Simulation summary

orthorhombic Sm₃Cu₄Ge₄ (No. 71) / DFT (r2SCAN) / average net Bader charge per Sm atom 1.51 e / average net Bader charge per Cu atom -0.22 e / average net Bader charge per Ge atom -0.92 e
orthorhombic Ba₄Sb₄Se₁₁ (No. 58) / r2SCAN+rVV10 shifted to the HSE06 gap / calculated optical absorption onset relative to Eg 0.03 eV / E_onset (direct absorption, α = 10/μm) 1.85 eV / linear absorption coefficient (direct transitions, 589 nm) 17 per μm / ideal solar cell efficiency η (thickness L = 0.5 μm, direct absorption) 28.1 %